First-principles data

| Formula | Case | Functional | Remark | Result |
|---|---|---|---|---|
| bare Si(111), with adatoms and rest atoms (2×2) | N atom (bonded to 2 H and C) of intact adsorbed aniline, coverage 0.65 per nm² | HSE06 ΔSCF on r2SCAN+rVV10 geometries | the real surface's full reconstruction is left out | BE(N 1s) relative to E_vac of the surface prior to adsorption (single-line experimental calibration) 404.14 eV |
| bare cubic TaN(100), distorted | N atom (bonded to 2 C and Hf, and to Ta of the surface; N-C 1.47 Å, N-Hf 2.12 Å, N-surface Ta 2.35 Å) of intact adsorbed Hf(NMe2)4, coverage 0.65 per nm² | RPBE ΔSCF on r2SCAN+rVV10 geometries | its lab check passed, but had no case like this; the thin slab distorts; the surface is metastable, as it has a lower form; the slab is probably too thin, so it may be 0.4 eV off; the hole is probably overscreened in this small cell | N 1s binding energy (referenced to the Fermi level, calibrated to one measured line) 399.88 eV; ΔE_B(N 1s) relative to the substrate line 1.43 eV |
| clean β-Si₃N₄(0001) surface | surface N atom (bonded to 2 Si, and to Ta of the adsorbate; 0.1 Å below the adsorbate-free surface's top heavy atom) beside reacted Ta(NMe2)5 (split into C8H23N4Ta (on N and Si), H (on N) and C2H6N (on Si)), coverage = 0.67/nm2 | PBEsol ΔSCF on r2SCAN+rVV10 geometries | its lab check passed, but had no case like this; the surface is metastable, as it has a lower form; other products may be lower | BE(N 1s) relative to E_vac of the surface prior to adsorption (single-line experimental calibration) 402.27 eV; ΔE_B(N 1s) relative to the substrate line -0.54 eV |
| hydroxyl-terminated wurtzite ZnO(0001) with bridging OH at a surface density of 5.6 nm⁻² | N atom (in C5H13InNO; bonded to 3 C) of the adsorbed product of the step O-InMe(dmp)* + H2O → O-In(OH)(dmp)* + CH4 (earlier: InMe2(dmp) binds at O-H and loses Me as CH4; dmp = 3-dimethylaminopropyl), coverage = 0.92/nm2 | r2SCAN ΔSCF on r2SCAN+rVV10 geometries | its lab check passed, but had no case like this; the slab has an unscreened polarization field; the slab's own field lowers the top's lines by roughly 0.2 eV against the substrate's; the product may have lower forms | BE(N 1s) relative to E_vac of the surface prior to adsorption (single-line experimental calibration) 403.15 eV |
| clean m-HfO₂(1̄11) | N atom (bonded to 2 C and Si, and to Hf of the surface; one of 2 alike) of intact adsorbed SiH(NMe2)3, coverage = 0.76/nm2 | PBEsol ΔSCF on r2SCAN+rVV10 geometries | its lab check passed, but had no case like this | BE(N 1s) relative to E_vac of the surface prior to adsorption (single-line experimental calibration) 404.07 eV |
| bare Cu(100) | N atom (in H3N2; bonded to H and N, and to 2 Cu of the surface) of the adsorbed product of the step N2H4 → NHNH2* + H* (N2H4 dissociates at a bond to H), coverage 0.99 per nm² | r2SCAN ΔSCF on r2SCAN+rVV10 geometries | the product may have lower forms | N 1s binding energy (referenced to the Fermi level, calibrated to one measured line) 398.71 eV |
| (101)-oriented α-cristobalite SiO₂ with surface concentrations of 2.4 × 10¹⁴ OSi(CH3)3/cm² and 2.4 × 10¹⁴ OH/cm² | N atom (in a molecule with no bond to the surface; bonded to 3 H; accepting an H bond from O, donating an H bond to O) of intact adsorbed NH3, coverage = 0.61/nm2 | r2SCAN ΔSCF on r2SCAN+rVV10 geometries | its lab check passed, but had no case like this; one of several forms of this termination | BE(N 1s) relative to E_vac of the surface prior to adsorption (single-line experimental calibration) 404.46 eV |
| (111)-oriented bixbyite In₂O₃ with a bare surface | N atom (bonded to 2 C and Hf, and to In of the surface; one of 2 alike) of intact adsorbed HfCp(NMe2)3, coverage = 0.56/nm2 | PBEsol ΔSCF on r2SCAN+rVV10 geometries | its lab check passed, but had no case like this; at best metastable, as a reacted form is lower | BE(N 1s) relative to E_vac of the surface prior to adsorption (single-line experimental calibration) 403.90 eV |
| clean TiN(100) | N atom (in C4H10N; bonded to H and C, and to Ti of the surface) of the adsorbed product of the step SiH2(NHtBu)2 → SiH2(NHtBu)* + NHtBu*, coverage = 0.86/nm2 | RPBE ΔSCF on r2SCAN+rVV10 geometries | its lab check passed, but had no case like this; the program warned about the relaxation's electronic state; the product may have lower forms; the hole is probably overscreened in this small cell | N 1s binding energy (referenced to the Fermi level, calibrated to one measured line) 397.64 eV; ΔE_B(N 1s) relative to the substrate line 0.42 eV |
| clean (111) surface of platinum | N atom (in C6H18HfN3; bonded to 2 C and Hf; one of 2 alike) of the adsorbed product of the step Hf(NMe2)4 → Hf(NMe2)3* + NMe2*, coverage = 0.94/nm2 | PBEsol ΔSCF on r2SCAN+rVV10 geometries | its lab check passed, but had no case like this; the program warned about the relaxation's electronic state; the product may have lower forms | N 1s binding energy (referenced to the Fermi level, calibrated to one measured line) 397.69 eV |
| hydroxylated α-Al₂O₃(0001) surface with 15.3 bridging OH groups per nm² | N atom (bonded to 3 C and Al) of intact adsorbed AlH3(NEtMe2), coverage = 0.73/nm2 | r2SCAN ΔSCF on r2SCAN+rVV10 geometries | its lab check passed, but had no case like this | BE(N 1s) relative to E_vac of the surface prior to adsorption (single-line experimental calibration) 404.71 eV |
| hydroxylated hexagonal La2O3(0001), with 10.0 OH per nm² | N atom (in C6H17N2OZr; bonded to 2 C and Zr; one of 2 alike) of the adsorbed product of the step O-Zr(NEtMe)3* + H2O → O-Zr(NEtMe)2(OH)* + HNEtMe (earlier: Zr(NEtMe)4 binds at O-H and loses NEtMe as HNEtMe), coverage 0.83 per nm² | PBEsol ΔSCF on r2SCAN+rVV10 geometries | its lab check passed, but had no case like this; one of several forms of this termination; the surface is metastable, as it has a lower form; the product may have lower forms; a little less sure, as it converged slowly | BE(N 1s) relative to E_vac of the surface prior to adsorption (single-line experimental calibration) 401.24 eV |
| monoclinic ZrO₂(1̄11) hydroxylated to 4.5 bridged OH groups/nm² | N atom (in C16H41HfN4; bonded to H, 2 C and Hf; donating an H bond to O) of reacted Hf(NEt2)4 (turned into C16H41HfN4 (with H from the slab, on O)), coverage = 0.56/nm2 | PBEsol ΔSCF on r2SCAN+rVV10 geometries | its lab check passed, but had no case like this; other products may be lower | BE(N 1s) relative to E_vac of the surface prior to adsorption (single-line experimental calibration) 404.07 eV |
| W(110), with half a layer of O in threefold hollows (2×1) | N atom (in C2H6N; bonded to 2 C, and to 2 W of the surface) of the adsorbed product of the step Ti(NMe2)4 → Ti(NMe2)3* + NMe2*, coverage 0.88 per nm² | PBEsol ΔSCF on r2SCAN+rVV10 geometries | its lab check passed, but had no case like this; the product may have lower forms | N 1s binding energy (referenced to the Fermi level, calibrated to one measured line) 398.71 eV |
| clean GaN(101̄0) | surface N atom (bonded to 3 Ga, and to Al of the adsorbate; level with the adsorbate-free surface's top heavy atom; one of 2 alike) beside reacted AlCl3 (split into AlCl2 (on Ga and N) and Cl (on Ga)), coverage = 1.01/nm2 | r2SCAN ΔSCF on r2SCAN+rVV10 geometries | its lab check passed, but had no case like this; other products may be lower | BE(N 1s) relative to E_vac of the surface prior to adsorption (single-line experimental calibration) 401.71 eV; ΔE_B(N 1s) relative to the substrate line -0.08 eV; N 1s core-level shift excluding final-state screening, relative to the same line of the substrate -0.35 eV; final-state relaxation term in BE(N 1s) − BE(substrate N 1s) 0.27 eV |
| clean AlN(101̄0) | surface N atom (bonded to 3 Al, and to Hf of the adsorbate; 0.2 Å above the adsorbate-free surface's top heavy atom; one of 2 alike) beside reacted HfCp(NMe2)3 (split into C9H17HfN2 (on Al and N) and C2H6N (on Al)), coverage = 0.59/nm2 | HSE06 ΔSCF on r2SCAN+rVV10 geometries | its lab check passed, but had no case like this; other products may be lower | BE(N 1s) relative to E_vac of the surface prior to adsorption (single-line experimental calibration) 401.10 eV; ΔE_B(N 1s) relative to the substrate line -0.02 eV |